Calculated properties

Task: estimate the DFT (r2SCAN) result for a Zn atom (bonded to 5 O; 3.40 Å from the defect) at interstitial H (charge -1; as H on metal; nearest metals Ga at 1.6 Å, Zn at 1.8 Å, Ga at 2.9 Å, In at 3.0 Å and Ga at 3.2 Å) in amorphous InGaZnO4 (remark: such values missed their lab check; a learned potential made the glass; usually not the lowest form at this charge; the sign means little, as η is near 1).
Answer: ⁶⁷Zn quadrupole coupling constant (C_Q) 15.4 MHz and EFG asymmetry parameter η 1